Calculated properties

[r2SCAN-D4 geometry with tabulated atomic radii] Mg-doped AlPO4 chabazite with a charge-compensating proton: largest sphere that passes = 3.4 Å